Computed values

Q: What does DFT-r2SCAN give for Ti₃ON (space group R3c, no. 161)?
A: The Drude plasma energy ħΩ_p is 3.03 eV, the RMS Fermi velocity is 2.60 ×10⁵ m/s, the electrical resistivity times electron MFP is 14.9 ×10⁻¹⁶ Ω m², the lowest Drude plasma frequency is 2.94 eV, the maximum plasma energy ħω_p is 3.20 eV and the product of bulk resistivity and mean free path (ρ0λ) along the optimal axis is 13.3 ×10⁻¹⁶ Ω m².